First-principles data

defect chalcopyrite HgAl2Se4 (I-4), (110) surface
functional: r²SCAN+rVV10
remark: may be polar
E_surf: 0.70 J/m²

(130) CrB-type VB surface (Cmcm, #63)
functional: r²SCAN+rVV10
E_surf: 4.39 J/m²

(111) NbN surface (Fm-3m, #225)
functional: r²SCAN+rVV10
remark: perhaps lowered by a distortion
E_surf: 2.44 J/m²

(100) Lu2Co surface (I4/mcm, #140)
functional: r2SCAN meta-GGA
E_surf: 1.04 J/m²

(0001) NbRh4 surface (R-3m, #166)
functional: DFT (PBE)
E_surf: 1.57 J/m²

(001) ordered CsNi2As1.5P0.5 surface (P4mm, #99), spin-paired calculation
functional: DFT (PBE)
E_surf: 0.25 J/m²

(120) Zr5Te4 surface (I4/m, #87)
functional: r²SCAN+rVV10
E_surf: 0.84 J/m²

(131) TbNiSi2 surface (Cmcm, #63), spin-paired calculation
functional: r2SCAN meta-GGA
E_surf: 1.46 J/m²